Calculated properties

With a collision-limit estimate on ωB97M-V//PBE0-D3(BJ), we obtain for the gas-phase reaction YCp2(NiPr2) → YCp2 + NiPr2 (remark: not checked against measurements) a log10 of an upper bound on the high-pressure rate constant in s⁻¹ (200 °C) of -19.3, a log10 of an upper bound on the high-pressure rate constant in s⁻¹ (300 °C) of -12.3 and a log10 of an upper bound on the high-pressure rate constant in s⁻¹ (400 °C) of -7.4.
With transition-state theory on optB88-vdW//r²SCAN+rVV10, we obtain for the reaction MoCl5 → MoCl4* + Cl* at a full inhibitor layer of benzaldehyde (bound by benzaldehyde → C7H5O* + ½ H2; 2.0 per nm²), less one molecule per cell, on clean Mo(110) (A = 1.54 nm², P = 10 Pa) (remark: not checked against measurements; an upper limit; with estimated vibrations) a log10 of the reaction probability per collision (400 °C) of 0.0.
Calculations on the surface reaction AlClI3_ads → AlClI2_ads + I_ads on CoAl(110), Al/Co termination with RPBE//rev-vdW-DF2 (remark: the saddle is mainly another motion than the bond's breaking) yield an activation barrier from the adsorbed reactant of 0.10 eV.
Calculations on rutile-type TiO2 with 2 substitutional Y on the Ti sublattice and 1 vacancy on the O sublattice per 8-formula-unit cell (most stable structure found, P1 symmetry, monodomain (101) film epitaxially constrained to RuO2, axes referred to ideal rutile, evaluated at fixed strain and 0 K) with PBEsol (remark: the same calculation in r2SCAN+rVV10 missed its lab check; the rutile cell is partly reconstructed; the cell is polar, so this may be a frozen ferroelectric's response; undoped rutile TiO2 comes out much too soft) yield a permittivity between fields of ±1 MV/cm (normal to the film) of 48.9, a polarization induced by 1 MV/cm (normal to the film, in the stiffer sense) of 4.18 μC/cm² and an energy density stored at 1 MV/cm (normal to the film, in the stiffer sense) of 2.08 J/cm³.
With r²SCAN+rVV10, we obtain for a RhAl(110)/Pca2_1-Hf0.5Zr0.5O2(001)/RhAl(110) heterostructure under short-circuit boundary conditions (8-cation-layer film, cation-ordered, RhAl electrodes (CsCl structure) strained to the film's lattice, monodomain, sharp interfaces, polarization referenced to the cubic fluorite phase) (remark: this method missed its lab check; includes any change in the interface's bonding) a change in the electron barrier on polarization switching (pointing away from the electrode minus toward it) of -0.42 eV, a change in the electron barrier on polarization switching (pointing away from the electrode minus toward it, scaled to a thick film) of -0.37 eV and an effective screening length of -0.030 Å.
Calculations on the gas-phase reaction ZrCl4(PH3) → ZrCl4 + PH3 with r²SCAN-D4//PBE0-D3(BJ) (remark: not checked against measurements) yield a bond dissociation enthalpy at 298 K of 38.9 kJ/mol.
With r²SCAN ΔSCF, we obtain for an O atom (neighbours Zn at 1.93 Å (which has 4 O), Zn at 2.11 Å (4 O), In at 2.18 Å (5 O), In at 2.33 Å (5 O); 2.49 Å from the defect) at an O vacancy (charge +2; the missing O was bonded to 1 In and 3 Zn; nearest metals Zn at 2.2 Å, In at 2.3 Å, Zn at 2.5 Å, Zn at 2.5 Å and Zn at 3.4 Å) in amorphous phase of In-Ga-Zn-O with 3:1:2 cation stoichiometry (remark: not checked against measurements; a learned potential made the glass; without the cell's charged background, about 0.2 eV higher per unit of positive charge) a core-level O 1s binding-energy shift (relative to its element's mean in the defect-free film) of 0.19 eV.
With PBEsol on HSE06 geometries, we obtain for the P–H complex (P_{N}–H_{i}) in wurtzite GaN (space group P6_3mc, No. 186) (charge 0, spin 1/2, about Cs symmetry, nucleus: P with 1 H at 1.69 Å and 4 Ga at 2.22 to 2.27 Å, part of the defect, 1.69 Å from the atom with the most spin) (remark: this charge is never the stable one) a net spin on the atom (in its Voronoi cell) of 0.152 electrons.
With rev-vdW-DF2, we obtain for the reaction CH3N(CH2)CH3* → CH3N(CH2)CH2* + H* on Al/Rh-terminated RhAl(110) a C-H distance in the transition state (breaking bond) of 1.58 Å, a magnitude of the transition state's imaginary frequency (rigid slab) of 861 cm-1, a net Bader charge on the adsorbate in the transition state of -0.52 e and a zero-point correction to the forward barrier of -0.15 eV.
Calculations on atomic O adsorbed on fluorinated anatase TiO2(001), with 4.7 terminal F per nm² (coverage 0.78 per nm²) with r²SCAN+rVV10 (remark: the real surface's reconstruction is left out) yield a net Bader charge on the adsorbate of -0.45 e, a vacuum level shift on adsorption of -0.07 eV and a magnitude of the adsorbate's Hirshfeld spin moment of 0.00 μB.
With LAK on r²SCAN geometries, we obtain for a Ga atom (bonded to 4 O; 3.11 Å from the defect) at an O vacancy holding one H (charge +1; as H on metal; the missing O was bonded to 2 Ga and 1 Zn; nearest metals Zn at 1.9 Å, Ga at 2.1 Å, Ga at 2.2 Å, Ga at 3.2 Å and Zn at 3.2 Å) in amorphous gallium-zinc oxide (1:1 Ga:Zn) (remark: such values missed their lab check; a learned potential made the glass) a quadrupole coupling C_Q of ⁷¹Ga of 18.1 MHz.
Calculations on an O atom (bonded to 1 Ga and 2 Zn; to 1 In, 1 Ga and 1 Zn without the defect; 3.63 Å from the defect) at interstitial H (charge -1; as a hydroxyl; nearest metals Zn at 2.5 Å, Ga at 2.8 Å, In at 2.9 Å, Zn at 3.0 Å and Ga at 3.1 Å) in amorphous phase of InGaZnO4 (270 K/ps quench) with r2SCAN (remark: such values missed their lab check; a learned potential made the glass; metals trap two of the electrons, and in HSE06 such forms are almost never as stable as charge +1; includes a lasting rearrangement of the glass; the sign means little, as η is near 1) yield a quadrupole coupling C_Q of ¹⁷O of -4.84 MHz and a field-gradient asymmetry η of 0.99.
With ωB97M-V//ωB97X-D3(BJ), we obtain for removal of one neutral chlorine atom from MoCl(OH)⁺ in vacuum to leave Mo(OH)⁺ (remark: not checked against measurements) a dissociation energy at 0 K of 3.76 eV.
Calculations on the reaction HfCl3* → HfCl2* + Cl* (further dissociation; following HfCl4 → HfCl3* + Cl*; the grafted Hf is bonded to three O of the surface) on clean alpha-Al2O3 (0001) (surface cell area 1.37 nm²) with r²SCAN+rVV10 (remark: not checked against measurements; the initial surface has a lower form) yield a reaction energy of 1.17 eV and a reaction energy (to the product, at the best site found) of -0.53 eV.
Calculations on an isolated Mo⁰–Pt⁰ atom pair (lowest electronic state found, relative to the separated-atom limit) with scalar-relativistic CCSD(T) (remark: not checked against measurements) yield an interaction energy (0.4 Å apart) of 7508.5 eV, an interaction energy (0.45 Å apart) of 5228.5 eV, an interaction energy (0.5 Å apart) of 3704.2 eV, an interaction energy (0.6 Å apart) of 2005.6 eV, an interaction energy (0.7 Å apart) of 1159.7 eV and an interaction energy (0.8 Å apart) of 682.4 eV.
With RPBE, we obtain for F2 on the bare tungsten (110) surface (coverage 0.88 per nm², reacted: split into 2 × F (on W), 1 F-F bond opened) (remark: the same calculation in r2SCAN+rVV10 missed its lab check) a reactive adsorption energy from the gas (negative if exothermic) of -7.22 eV.